First-principles data

Formula, Symmetry, Method, Theoretical electronic band gap [eV]
cubic Ba4GeP4, "P-43n, #218", HSE06 hybrid DFT, 1.7
La6InHf10Se6S20, C2/m, r2SCAN meta-GGA, 0.0